| Crystal | Space group | System | Functional | Remark | ⟨vF⟩ [10⁵ m/s] |
|---|---|---|---|---|---|
| cubic ZrS2 | Fm-3m, No. 225 | - | LDA | - | 3.429 |
| trigonal PbSiGe2 | P3m1, No. 156 | -0.75% biaxial strain parallel to (0001) | LDA | doubtful | 4.849 |
| cubic LiRhPtBi | F-43m, No. 216 | under 6 GPa pressure | rSCAN | - | 3.314 |
| orthorhombic MoAg | Cmmm, No. 65 | - | GGA-PBEsol | doubtful | 5.059 |